Computed values

Compound & System & Functional & Remark & Result \\
\hline
CO on fluorinated α-Al$_2$O$_3$(0001) with a terminal F coverage of 5.1 nm⁻² and a bridging F coverage of 5.1 nm⁻² & non-dissociative adsorption, θ = 0.73 nm⁻² & rev-vdW-DF2//r2SCAN+rVV10 & not checked against measurements & E$_{ads}$ (negative for stable adsorption) -0.35 eV \\
Al(N(CH3)2)3 adsorbed on Al-terminated NiAl(100) & - & optB88-vdW//rev-vdW-DF2 & the same calculation in rev-vdW-DF2 missed its lab check & adsorption energy (negative values indicate binding) -3.52 eV; formation energy relative to Al(s), CH$_4$(g), NH$_3$(g) and H$_2$(g) 1.11 eV \\
Si2H6 adsorbed on bare GaAs(110) & coverage 0.74 per nm², intact & rev-vdW-DF2//r2SCAN+rVV10 & the same calculation in r2SCAN+rVV10 missed its lab check & E$_{ads}$ (negative for stable adsorption) -0.52 eV \\
C$_2$H$_4$ adsorbed on bare rutile-phase TiO$_2$(110) & non-dissociative adsorption, θ = 0.87 nm⁻² & r2SCAN+rVV10 & depends on the slab's thickness & E$_{ads}$ (negative for stable adsorption) -0.62 eV \\
chd adsorbed on Ru(0001) precovered with 1.3 cod per nm² & 1.59 nm² cell, chd: 1,3-cyclohexadiene, cod: 1,5-cyclooctadiene & r2SCAN+rVV10//rev-vdW-DF2 & the same calculation in rev-vdW-DF2 missed its lab check on clean surfaces; an adsorbed state may be short-lived & adsorption energy (negative values indicate binding) -2.39 eV \\
CH4 adsorbed on Rh(211) precovered with 7.5 CH3 per nm² & 1.07 nm² cell & optB88-vdW//rev-vdW-DF2 & the same calculation in rev-vdW-DF2 missed its lab check on clean surfaces & adsorption energy (negative values indicate binding) -0.18 eV; ΔE$_{ads}$ relative to the clean surface (positive = weaker adsorption) 0.08 eV \\
adsorbed HCOOH on a bare monoclinic HfO$_2$ (001) surface & non-dissociative adsorption, θ = 0.95 nm⁻² & RPBE-D3//r2SCAN+rVV10 & the surface is metastable, as it has a lower form; at best metastable, as a reacted form is lower in r2SCAN+rVV10; a bond of the surface opens & E$_{ads}$ (negative for stable adsorption) -1.86 eV \\
Hdmap adsorbed on Al-terminated Ni2Al3(10-11) & Hdmap: 1-dimethylamino-2-propanol & optB88-vdW//rev-vdW-DF2 & the same calculation in rev-vdW-DF2 missed its lab check & adsorption energy (negative values indicate binding) -1.41 eV; E$_f$ (vs. CH$_4$(g), H$_2$O(g), NH$_3$(g), H$_2$(g)) 3.07 eV \\
GaN(0001) with OH on three of every four top Ga atoms and H$_2$O on the fourth, with adsorbed RuO$_4$ & non-dissociative adsorption, θ = 0.95 nm⁻² & RPBE-D3//r2SCAN+rVV10 & not checked against measurements; the slab has an unscreened polarization field; the surface is metastable, as it has a lower form & E$_{ads}$ (negative for stable adsorption) -0.35 eV \\
atomic Cl adsorbate on the Si termination of CoSi$_2$(111) after preadsorption of N(CH$_3$)$_2$ to a surface density of 3.6 per nm² & cell cross-section 1.12 nm^2 & rev-vdW-DF2 & this method missed its lab check on clean surfaces & adsorption energy (negative values indicate binding) -3.29 eV; ΔE$_{ads}$ relative to the clean surface (positive = weaker adsorption) -0.07 eV \\
HCl on the Si-terminated (10$\bar{1}$2) surface of NbSi$_2$ precovered with 13.7 O/nm² & cell cross-section 1.53 nm^2 & optB88-vdW//rev-vdW-DF2 & the same calculation in rev-vdW-DF2 missed its lab check on clean surfaces; the surface itself rearranges; the layer rearranges into a lower form than its reference; an adsorbed state may be short-lived; only a state on top of the layer, and a chemisorbed one may have been missed; may include a further rebuilding of the surface & adsorption energy (negative values indicate binding) -0.30 eV \\
IrF$_6$/IrAl(110) adsorption system (Al/Ir-terminated, 6.8 CH$_3$/nm² preadsorbed) & cell cross-section 1.02 nm^2 & RPBE//rev-vdW-DF2 & the same calculation in rev-vdW-DF2 missed its lab check on clean surfaces; an adsorbed state may be short-lived & adsorption energy (negative values indicate binding) -1.53 eV \\
SiH2I2 adsorbed on Ru/Si-terminated CsCl-type RuSi(110) precovered with 7.2 Cl per nm² & 0.97 nm² cell & optB88-vdW//rev-vdW-DF2 & the same calculation in rev-vdW-DF2 missed its lab check on clean surfaces; the layer rearranges into a higher form than its reference, and a lower one may exist; an adsorbed state may be short-lived & adsorption energy (negative values indicate binding) -0.82 eV \\
Ni(iPr-amd)2 adsorbed on Ni/Si-terminated NiSi(111) precovered with 3.9 I per nm² & 1.54 nm² cell, iPr-amd: N,N'-diisopropylacetamidinate & rev-vdW-DF2 & this method missed its lab check on clean surfaces & adsorption energy (negative values indicate binding) -1.43 eV \\
WF$_6$ on cubic (zinc-blende) ZnS(110) precovered with one H$_2$S per top Zn site, of which one third is dissociated as SH + H & non-dissociative adsorption, θ = 0.82 nm⁻² & HSE06-D3//r2SCAN+rVV10 & not checked against measurements & E$_{ads}$ (negative for stable adsorption) -0.41 eV \\
CH$_3$Cl adsorbate on D0₂₃-type ZrAl$_3$(110), Al termination & - & optB88-vdW//rev-vdW-DF2 & the same calculation in rev-vdW-DF2 missed its lab check & adsorption energy (negative values indicate binding) -0.40 eV; formation energy E$_f$ with respect to gaseous CH$_4$, HCl and H$_2$ 0.42 eV \\
SiMe2(NMe2)2 adsorbed on α-cristobalite SiO2(101) with 4.9 F per nm² & coverage 0.61 per nm², intact & rev-vdW-DF2//r2SCAN+rVV10 & not checked against measurements & E$_{ads}$ (negative for stable adsorption) -0.46 eV \\
aniline adsorbed on AlN(0001), with three F for every four top Al atoms & non-dissociative adsorption, θ = 1.00 nm⁻² & HSE06-D3//r2SCAN+rVV10 & not checked against measurements; the slab has an unscreened polarization field; a bond of the surface opens & E$_{ads}$ (negative for stable adsorption) -3.73 eV \\
pyridine/clean GaP(110) & non-dissociative adsorption, θ = 0.80 nm⁻² & HSE06-D3//r2SCAN+rVV10 & the same calculation in r2SCAN+rVV10 missed its lab check & E$_{ads}$ (negative for stable adsorption) -1.51 eV \\
Al(CH3CH(CH2)CH3)2(acac) adsorbed on Al/Cu-terminated θ-CuAl2(101) & acac: acetylacetonate & RPBE//rev-vdW-DF2 & the same calculation in rev-vdW-DF2 missed its lab check & adsorption energy (negative values indicate binding) 0.92 eV; formation energy relative to Al(s), CH$_4$(g), H$_2$O(g) and H$_2$(g) 11.84 eV \\
EtOH adsorbed on fluorinated rutile GeO2(110), with 5.6 terminal F and 5.6 bridging F per nm² & non-dissociative adsorption, θ = 0.93 nm⁻² & rev-vdW-DF2//r2SCAN+rVV10 & not checked against measurements; the gap nearly closes, so it's sensitive to the cell and method; depends on the slab's thickness & E$_{ads}$ (negative for stable adsorption) -0.46 eV \\
Sn(NMe2)4 adsorbed on hydroxylated wurtzite ZnO(10-10), with 3.0 terminal OH, 3.0 bridging OH and 3.0 H2O per nm² & non-dissociative adsorption, θ = 0.75 nm⁻² & RPBE-D3//r2SCAN+rVV10 & not checked against measurements; at best metastable, as a reacted form is lower in r2SCAN+rVV10 & E$_{ads}$ (negative for stable adsorption) -1.10 eV \\
RhCl(CO)2 adsorbed on Al/Rh-terminated RhAl(110) precovered with 15.8 Al per nm² & 1.01 nm² cell & optB88-vdW//rev-vdW-DF2 & the same calculation in rev-vdW-DF2 missed its lab check on clean surfaces; the surface itself rearranges; a bond is so stretched that an adsorbate may be little more than its pieces; an adsorbed state may be short-lived; it may split as it lands & adsorption energy (negative values indicate binding) -3.86 eV \\
SiH$_4$ adsorbate on the Si-terminated (011) surface of PtSi (axis setting b < a < c) precovered with 10.1 F atoms per nm² & cell cross-section 1.58 nm^2 & r2SCAN+rVV10//rev-vdW-DF2 & the same calculation in rev-vdW-DF2 missed its lab check on clean surfaces; the surface itself rearranges; the layer rearranges into a lower form than its reference; an adsorbed state may be short-lived; it may split as it lands; the layer has a lower arrangement that the search missed; may include a further rebuilding of the surface & adsorption energy (negative values indicate binding) -0.15 eV; ΔE$_{ads}$ relative to the clean surface (positive = weaker adsorption) 0.09 eV \\